DFT results

Q: What does HSE06 ΔSCF give for a Si atom (bonded to 3 Si at 2.36 to 2.50 Å; 2.0 Å from the defect's centre; 7.8 Å into the Si from the other interface) at a Si vacancy (charge 0; 7.5 Å into the Si from the interface) in a stack of pseudomorphic Si0.75Ge0.25 on Si(001) (remark: atoms' shifts narrowly missed their lab check; one small model of the interface; the frozen core made Si's shifts 12% too large in test molecules)?
A: The Si 2p BE shift vs. the same atom without the defect is 0.04 eV.

Q: What does ωB97X-D3(BJ) give for the gas-phase TS for protolytic formation of W(OH)₄Cl from W(OH)₃Cl₂ and H₂O with release of HCl (doublet path) (remark: a structure keeps a stray imaginary mode)?
A: The bond-forming H···Cl distance is 1.46 Å and the Mayer bond order (MBO) of the H–Cl bond being formed is 0.65.

Q: What does DD-PBE0 on HSE06 geometries give for an interstitial cobalt atom in zinc-blende gallium arsenide (space group F-43m, no. 216) (charge +1, spin 1, about Td symmetry, nucleus: As with 4 Ga at 2.45 to 2.46 Å, 6.34 Å from the atom with the most spin, mean of 24 alike) (remark: the isotropic part lacks core polarization)?
A: The Fermi contact hyperfine constant of ⁷⁵As is 1.73 MHz and the b(⁷⁵As) (anisotropic hf term, A∥ = a + 2b) is 0.38 MHz.

Q: What does ωB97X-D3(BJ) give for the product complex of the gas-phase ligand exchange Ir(EtCp)(CO)2 + Al(CH3)3 → Ir(CH3)(CO)2 + Al(EtCp)(CH3)2 (singlet)?
A: The entropy minus the summed entropies of the isolated reactants, all at 1 bar and 298 K is -196.8 J/(mol K), the length of the extra iridium-aluminum bond connecting the two reaction partners is 2.44 Å, the bond order (Mayer) of the additional Ir···Al bonding interaction between the reactants is 0.65 and the sum of Hirshfeld charges on the atoms of the first reactant is 0.15 e.

Q: What does r2SCAN give for a freestanding 0.52-nm-thick (010)-oriented thin film of palladium monosilicide (PdSi) (space group Pnma, no. 62) (3 atomic layers, 300 K, current along [100]) (remark: not checked against measurements)?
A: The ballistic conductance divided by width (Gb/W) is 2.57 G₀/nm, the ballistic conductance per unit cross-sectional area is 0.385 ×10¹⁵ S/m², the ballistic conductance per unit area normalised by its bulk value is 0.636 and the σ/σ_bulk in the constant relaxation time approximation with τ = τ_bulk is 0.297.

Task: estimate the transition-state theory on HSE06-D3(BJ)//r2SCAN+rVV10 result for the etch step (*Si)SiCl3 + Br(g) → *Si• + SiBrCl3(g) (Br• breaking the last Si-Si back bond; once the site has reacted with 2 Cl2) on mono-Cl-terminated Si(100)-(2×1) (one Cl bonded to each dimer atom) (1.18 nm² cell) (remark: this method missed its lab check on barriers; a lower path may exist; includes the strain of a crowded layer; semilocal DFT tends to lower or remove radicals' barriers).
Answer: log10(k/s⁻¹) from the adsorbed state at 25 °C 0.3, log10(k/s⁻¹) from the adsorbed state at 250 °C 5.6 and log10(k/s⁻¹) from the adsorbed state at 600 °C 8.4

Task: estimate the r2SCAN result for MgZnO2 (Pmc21) with Sb on 3.12% of the Zn sites (6.6×10²⁰ cm⁻³) (ordered alloy, periodic array of neutral dopants, at the undoped r2SCAN lattice, site symmetry m, no spin-orbit coupling) (remark: not checked against measurements; another form is close in energy, and other methods may prefer it).
Answer: carrier group velocity at the Fermi surface divided by that of the pristine host band, corrected for the array's zone folding 0.90, unfolded spectral weight at the Fermi level 85 %, Sb-projected weight of the band at EF 4.8 % and contribution of the replaced host atom to the band at the Fermi surface before doping 1.0 %

Task: estimate the r2SCAN result for an In atom (with a share of the trapped electrons; neighbours O at 2.08, 2.30, 2.30, 2.37 and 2.51 Å; nearest metal In at 2.72 Å; 4.16 Å from the defect) at interstitial H (charge -1; as a hydroxyl; nearest metals Ga at 2.3 Å, Zn at 2.6 Å, Ga at 2.6 Å, In at 2.8 Å and In at 2.8 Å) in amorphous In-Ga-Zn-O (In:Ga:Zn = 2:1:3) (remark: a learned potential made the glass; metals trap two of the electrons, and in HSE06 such forms are almost never as stable as charge +1; includes a lasting rearrangement of the glass).
Answer: ns(defect) − ns(no defect) within the same atom's sphere 0.10

Task: estimate the harmonic transition-state theory on optB88-vdW//rev-vdW-DF2 result for the bimolecular surface reaction of Al(CH₃)₃ and RhCl(CO)₂ adsorbates to Al(CH₃)₃Cl and Rh(CO)₂ adsorbates on the (100) face of rhodium (remark: the same calculation in rev-vdW-DF2 missed its lab check on barriers; DFT didn't follow the whole path).
Answer: log10 of the forward rate coefficient in s⁻¹ per surface site at 200 °C, for unit coverages of the reactants 7.3, log10 of the forward rate coefficient in s⁻¹ per surface site at 300 °C, for unit coverages of the reactants 8.8, log10 of the forward rate coefficient in s⁻¹ per surface site at 400 °C, for unit coverages of the reactants 9.8 and log10 of the reverse rate constant in s⁻¹ at 300 °C, per site at unit coverages 13.1

Task: estimate the r2SCAN ΔSCF result for an In atom (with a share of the trapped electrons; neighbours O at 2.15, 2.18, 2.24, 2.27 and 2.30 Å; nearest metal In at 2.86 Å; 3.89 Å from the defect) at interstitial H (charge -1; as a hydroxyl; nearest metals Zn at 2.4 Å, In at 2.6 Å, In at 2.7 Å, In at 3.0 Å and In at 3.3 Å) in amorphous In-Ga-Zn-O (In:Ga:Zn = 4:1:1) (remark: not checked against measurements; a learned potential made the glass; metals trap two of the electrons, and in HSE06 such forms are almost never as stable as charge +1; includes a lasting rearrangement of the glass; without the cell's charged background, about 0.2 eV higher per unit of positive charge).
Answer: In 3d XPS binding energy shift vs. the mean over In atoms in the defect-free film -0.31 eV

Task: estimate the ωB97X-D3(BJ) result for the gas-phase protonolysis TS for HfI₄ + HN(CH₃)₂ → Hf(N(CH₃)₂)I3 + HI (singlet path).
Answer: Hf-I distance (breaking bond) 3.41 Å, Mayer bond index of the breaking Hf···I bond 0.28, H-N distance (breaking bond) 1.85 Å, Mayer bond index of the breaking H···N bond 0.06, bond-forming Hf···N distance 2.01 Å and Mayer bond order (MBO) of the Hf–N bond being formed 1.07

Task: estimate the HISS result for amorphous indium silicon oxide (In:Si = 5:1 in atomic ratio) with interstitial hydrogen (155-atom sample no. 3, Fermi level at the conduction band minimum, against ½H2) (remark: a learned potential made the glass; not checked against measurements; includes a lasting rearrangement of the glass).
Answer: formation energy of a hydroxyl with two nearby trapped electrons at the most stable site in charge state -1 -0.64 eV

Task: estimate the r2SCAN+rVV10 result for a single silicon atom on a pristine suspended single-layer 1H-WSe₂ membrane (where it lands) (remark: within the noise).
Answer: 2nd highest harmonic wavenumber of the guest with the sheet frozen 61 cm-1 and 3rd highest harmonic wavenumber of the guest with the sheet frozen 54 cm-1

Task: estimate the RPBE result for a cluster of 3 Mn atoms on the bare TiC(100) surface (lowest form found, unreacted with the surface) (remark: the same calculation in r2SCAN+rVV10 missed its lab check).
Answer: Eb/n relative to isolated adatoms (positive = attractive) 0.66 eV, E_detach (one atom to an isolated adatom) 1.04 eV and E_bind per atom, free-atom reference (positive = stable) 2.19 eV

Q: What does PBEsol on HSE06 geometries give for Mg on Si's site next to interstitial O in β-Si3N4 (space group P63/m) (charge -1, spin 1/2, about Cs symmetry)?
A: The total magnesium spin population is 0.01 electrons, the total nitrogen spin population is 0.47 electrons, the total oxygen spin population is 0.49 electrons and the total silicon spin population is 0.04 electrons.

Q: What does r2SCAN give for an excess carbon atom in a-Ru₇₀Ta₃₀ (in one cell, at the most stable site, with nearby atoms Ru 1.98, Ru 2.01, Ru 2.12, Ru 2.14, Ta 2.15, Ta 2.31 Å away) (remark: a learned potential made the glass)?
A: The Bader atomic charge q(C) is -1.12 e, the est. partial vol. of C is 5.8 Å3 and the Δr_max over all host atoms (found for Ru) is 0.29 Å.